{"compound": "monoclinic Hf2TiS6", "space_group": "C2/m", "method": "r²SCAN with spin–orbit coupling", "remark": "The undoped crystal's own electrons and holes change the coefficient by 10 μV/K or more up to 10¹⁸ per cm³ at 600 K and up to 10¹⁹ at 900 K, and the second set's often at heavier doping and lower temperature too. Those values hang on the gap, and on giving electrons and holes the same relaxation time. r2SCAN usually makes a gap too narrow. HSE06 gives these bands a gap of 1.28 eV", "undoped conductivity over relaxation time (300 K) [×10¹⁸ per Ω m s]": 8.2e-06}
{"compound": "orthorhombic BiSeI (bismuth selenoiodide)", "space_group": "Pnma", "method": "HSE06 with spin–orbit coupling", "undoped conductivity over relaxation time (600 K) [×10¹⁸ per Ω m s]": 2e-05}
{"compound": "hexagonal NaBeSb", "space_group": "P6_3/mmc", "method": "HSE06 with spin–orbit coupling", "undoped conductivity over relaxation time (a, 600 K) [×10¹⁸ per Ω m s]": 6e-05}
{"compound": "γ-indium(III) selenide", "space_group": "P6_1", "method": "HSE06 with spin–orbit coupling", "undoped conductivity over relaxation time (900 K) [×10¹⁸ per Ω m s]": 5.9e-05}
{"compound": "BaAl2Te4", "space_group": "P4/nbm", "method": "HSE06 with spin–orbit coupling", "undoped conductivity over relaxation time (900 K) [×10¹⁸ per Ω m s]": 1.8e-05}
{"compound": "trigonal W3MoSe4S4", "space_group": "P3m1", "method": "r²SCAN with spin–orbit coupling", "remark": "The undoped crystal's own electrons and holes change the coefficient by 10 μV/K or more up to 10¹⁹ per cm³ at 900 K, and the second set's often at heavier doping and lower temperature too. Those values hang on the gap, and on giving electrons and holes the same relaxation time. r2SCAN usually makes a gap too narrow. HSE06 gives these bands a gap of 0.95 eV", "undoped conductivity over relaxation time (c, 600 K) [×10¹⁸ per Ω m s]": 0.00013, "undoped conductivity over relaxation time (c, 900 K) [×10¹⁸ per Ω m s]": 0.0053}
{"compound": "4H-germanium", "method": "HSE06 with spin–orbit coupling", "undoped conductivity over relaxation time (300 K) [×10¹⁸ per Ω m s]": 3.4e-05, "undoped conductivity over relaxation time (600 K) [×10¹⁸ per Ω m s]": 0.019, "undoped conductivity over relaxation time (900 K) [×10¹⁸ per Ω m s]": 0.24}
{"compound": "LaCuMg2S4", "space_group": "Cmcm", "method": "HSE06 with spin–orbit coupling", "undoped conductivity over relaxation time (900 K) [×10¹⁸ per Ω m s]": 1.6e-05}
{"compound": "orthorhombic Sr5As4", "space_group": "Cmce", "method": "r²SCAN with spin–orbit coupling", "remark": "The undoped crystal's own electrons and holes change the coefficient by 10 μV/K or more up to 10¹⁸ per cm³ at 600 K and up to 10¹⁹ at 900 K, and the second set's often at heavier doping and lower temperature too. Those values hang on the gap, and on giving electrons and holes the same relaxation time. r2SCAN usually makes a gap too narrow. HSE06 gives these bands a gap of 1.03 eV", "undoped conductivity over relaxation time (b, 300 K) [×10¹⁸ per Ω m s]": 1.1e-05, "undoped conductivity over relaxation time (c, 300 K) [×10¹⁸ per Ω m s]": 1.9e-05}
{"compound": "trigonal Ge2As2Se5", "space_group": "P-3m1", "method": "HSE06 with spin–orbit coupling", "undoped conductivity over relaxation time (a, 300 K) [×10¹⁸ per Ω m s]": 1.4e-05, "undoped conductivity over relaxation time (c, 300 K) [×10¹⁸ per Ω m s]": 1.9e-06}
{"compound": "BiInO3", "space_group": "Pcca", "method": "r²SCAN with spin–orbit coupling", "undoped conductivity over relaxation time (a, 900 K) [×10¹⁸ per Ω m s]": 0.00027, "undoped conductivity over relaxation time (b, 900 K) [×10¹⁸ per Ω m s]": 0.00020, "undoped conductivity over relaxation time (c, 900 K) [×10¹⁸ per Ω m s]": 0.00020}
{"compound": "monoclinic GeSi2S6", "space_group": "C2/c", "method": "r²SCAN with spin–orbit coupling", "undoped conductivity over relaxation time (best conducting, 900 K) [×10¹⁸ per Ω m s]": 3.2e-05, "undoped conductivity over relaxation time (second, 900 K) [×10¹⁸ per Ω m s]": 1.2e-05, "undoped conductivity over relaxation time (third, 900 K) [×10¹⁸ per Ω m s]": 5.9e-06}
{"compound": "orthorhombic K2P3", "space_group": "Fmmm", "method": "HSE06 with spin–orbit coupling", "undoped conductivity over relaxation time (a, 600 K) [×10¹⁸ per Ω m s]": 1.6e-05, "undoped conductivity over relaxation time (a, 900 K) [×10¹⁸ per Ω m s]": 0.0022, "undoped conductivity over relaxation time (b, 600 K) [×10¹⁸ per Ω m s]": 1.9e-05, "undoped conductivity over relaxation time (b, 900 K) [×10¹⁸ per Ω m s]": 0.0025, "undoped conductivity over relaxation time (c, 600 K) [×10¹⁸ per Ω m s]": 1.8e-05, "undoped conductivity over relaxation time (c, 900 K) [×10¹⁸ per Ω m s]": 0.0016}
{"compound": "hexagonal K3As (potassium arsenide)", "space_group": "P6_3/mmc", "method": "r²SCAN with spin–orbit coupling", "remark": "The undoped crystal's own electrons and holes change the coefficient by 10 μV/K or more up to 10¹⁹ per cm³ at 600 K and up to 10²⁰ at 900 K, and the second set's often at heavier doping and lower temperature too. Those values, of which some even have their sign reversed, hang on the gap, and on giving electrons and holes the same relaxation time. r2SCAN usually makes a gap too narrow. HSE06 gives these bands a gap of 0.71 eV; The holes are so heavy that they may hop rather than move in bands, which the calculation assumes", "undoped conductivity over relaxation time (a, 300 K) [×10¹⁸ per Ω m s]": 0.00022, "undoped conductivity over relaxation time (c, 300 K) [×10¹⁸ per Ω m s]": 0.00030}
{"compound": "orthorhombic ordered BaTe0.5Se0.5", "space_group": "Pmmn", "method": "HSE06 with spin–orbit coupling", "undoped conductivity over relaxation time (a, 900 K) [×10¹⁸ per Ω m s]": 1.2e-05, "undoped conductivity over relaxation time (b, 900 K) [×10¹⁸ per Ω m s]": 1.4e-05, "undoped conductivity over relaxation time (c, 900 K) [×10¹⁸ per Ω m s]": 9.9e-06}
{"compound": "rhombohedral Sb2TeSe2", "space_group": "R-3m", "method": "r²SCAN with spin–orbit coupling", "remark": "The undoped crystal's own electrons and holes change the coefficient by 10 μV/K or more up to 10¹⁹ per cm³ at 600 K and up to 10²⁰ at 900 K, and the second set's often at heavier doping and lower temperature too. Those values, of which some even have their sign reversed, hang on the gap, and on giving electrons and holes the same relaxation time. r2SCAN usually makes a gap too narrow. HSE06 gives these bands a gap of 0.50 eV", "undoped conductivity over relaxation time (600 K) [×10¹⁸ per Ω m s]": 0.18, "undoped conductivity over relaxation time (900 K) [×10¹⁸ per Ω m s]": 1.3}